DFT-r2SCAN predicts that HfAlB4 (space group Immm, No. 71) has a DOS(E_F) (with SOC) of 0.16 per eV per atom and an atomization energy per atom with SOC of 6.20 eV per atom.